We ran r²SCAN on r²SCAN+rVV10 geometries on a C atom (bonded to H, O and 2 C) of intact adsorbed AlMe2(OiPr) on distorted, bare (100) slab of cubic TaN (coverage 0.65 per nm²) (remark: the thin slab distorts; the surface is metastable, as it has a lower form) and found that its Bader charge of C (ground state) is 0.56 e. When a surface C atom (bonded to 3 C, and to Hf of the adsorbate; 0.2 Å above the adsorbate-free surface's top heavy atom) beside intact adsorbed HfCl4 on bare diamond(100), with symmetric dimers (2×1) (coverage 0.99 per nm²) is calculated with r²SCAN on r²SCAN+rVV10 geometries (remark: a lower magnetic state wasn't used), the Bader charge of C (ground state) is -0.36 e and the Bader charge of C (with the core hole, counting its charge) is -1.01 e. We ran r²SCAN on r²SCAN+rVV10 geometries on a C atom (in C2H6Ga; bonded to 3 H and Ga; one of 2 alike) of reacted GaMe3 (split into C2H6Ga (on As) and CH3 (on Ga)) on clean In₀.₅Ga₀.₅As(110) surface (coverage 0.69 per nm²) (remark: the alloy is an ordered stand-in; other products may be lower) and found that its Bader charge of C (ground state) is -0.45 e, its Bader charge of C (with the core hole, counting its charge) is -1.26 e, its adsorbate's gain of Bader electrons with the core hole (which overstates the charge transfer) is 0.29 and its range of the initial-state C 1s shifts over the like atoms (highest less lowest) is 0.18 eV. When a C atom (in C10H9Ni; bonded to H and 2 C, and to Mo of the surface; one of 3 alike) of reacted NiCp2 (split into C10H9Ni (on Mo) and H (on Mo)) on clean Mo(110) surface (coverage 0.89 per nm²) is calculated with r²SCAN on r²SCAN+rVV10 geometries (remark: other products may be lower), the Bader charge of C (ground state) is -0.22 e, the Bader charge of C (with the core hole, counting its charge) is -1.23 e, the adsorbate's gain of Bader electrons with the core hole (which overstates the charge transfer) is 0.88 and the range of the initial-state C 1s shifts over the like atoms (highest less lowest) is 0.11 eV. When a C atom (bonded to 3 H and O; one of 3 alike) of intact adsorbed Si(nPr)(OMe)3 on hydroxylated monoclinic ZrO2(-111), with 4.5 bridging OH per nm² (coverage 0.75 per nm²) is calculated with r²SCAN on r²SCAN+rVV10 geometries (remark: a bond of the surface opens), the Bader charge of C (ground state) is 0.50 e, the Bader charge of C (with the core hole, counting its charge) is -0.57 e, the adsorbate's gain of Bader electrons with the core hole (which overstates the charge transfer) is 0.13 and the range of the initial-state C 1s shifts over the like atoms (highest less lowest) is 0.35 eV. When a C atom (in C11H10Co2O5; bonded to 2 C and 2 Co) of the adsorbed product of the step CCTBA → CO* + C11H10Co2O5* (CCTBA dissociates at its Co-C bond) on clean Co(0001) surface (coverage 1.19 per nm²) is calculated with r²SCAN on r²SCAN+rVV10 geometries (remark: the product may have lower forms), the Bader charge of C (ground state) is -0.23 e, the Bader charge of C (with the core hole, counting its charge) is -1.20 e and the adsorbate's gain of Bader electrons with the core hole (which overstates the charge transfer) is 0.93. We ran r²SCAN on r²SCAN+rVV10 geometries on a C atom (in C2H7GaN; bonded to 2 H, C and Ga) of the adsorbed product of the step O-GaEt2* + NH3 → O-GaEt(NH2)* + C2H6 (earlier: GaEt3 binds at O-H and loses Et as C2H6) on α-cristobalite SiO2(101) with 4.9 single silanols per nm² (coverage 0.61 per nm²) (remark: the product may have lower forms) and found that its Bader charge of C (ground state) is -0.34 e, its Bader charge of C (with the core hole, counting its charge) is -1.17 e and its adsorbate's gain of Bader electrons with the core hole (which overstates the charge transfer) is 0.14. We ran r²SCAN on r²SCAN+rVV10 geometries on a C atom (bonded to N and 2 C; one of 2 alike) of intact adsorbed benzotriazole on bare CoSi2(111), ending in a Si-Co-Si trilayer (coverage 0.91 per nm²) and found that its Bader charge of C (ground state) is 0.45 e, its Bader charge of C (with the core hole, counting its charge) is -0.81 e, its adsorbate's gain of Bader electrons with the core hole (which overstates the charge transfer) is 0.83 and its range of the initial-state C 1s shifts over the like atoms (highest less lowest) is 0.27 eV. We ran r²SCAN on r²SCAN+rVV10 geometries on a C atom (in CH3AlCl; bonded to 3 H and Al) of reacted AlMe2Cl (split into CH3AlCl (on Si) and CH3 (on Si)) on clean Si(111) 2×2, adatom/rest-atom reconstructed (coverage 0.65 per nm²) (remark: the real surface's full reconstruction is left out; other products may be lower) and found that its Bader charge of C (ground state) is -0.80 e, its Bader charge of C (with the core hole, counting its charge) is -1.36 e and its adsorbate's gain of Bader electrons with the core hole (which overstates the charge transfer) is 0.38. We ran r²SCAN on r²SCAN+rVV10 geometries on a C atom (in a molecule with no bond to the surface; bonded to 2 H, N and C; one of 4 alike) of intact adsorbed Hf(NEtMe)4 on β-Si₃N₄(0001) slab terminated by 6.0 NH₂ and 6.0 NH per square nanometer of surface (coverage 0.67 per nm²) and found that its Bader charge of C (ground state) is 0.42 e, its Bader charge of C (with the core hole, counting its charge) is -0.72 e, its adsorbate's gain of Bader electrons with the core hole (which overstates the charge transfer) is 0.06 and its range of the initial-state C 1s shifts over the like atoms (highest less lowest) is 0.14 eV. We ran r²SCAN on r²SCAN+rVV10 geometries on a C atom (bonded to O and Mo, and to O of the surface) of intact adsorbed Mo(CO)6 on clean MgO(100) surface (coverage 0.71 per nm²) (remark: a bond of the surface opens) and found that its Bader charge of C (ground state) is 1.08 e. When a C atom (in C9H21O3Ti; bonded to H, O and 2 C; C-O 1.41 Å, C-C 1.52 Å) of the adsorbed product of the step Ti(OiPr)4 → Ti(OiPr)3* + OiPr* on clean anatase TiO₂(101) (coverage 0.86 per nm²) is calculated with r²SCAN on r²SCAN+rVV10 geometries (remark: the product may have lower forms), the Bader charge of C (ground state) is 0.55 e, the Bader charge of C (with the core hole, counting its charge) is -0.52 e and the adsorbate's gain of Bader electrons with the core hole (which overstates the charge transfer) is 0.24.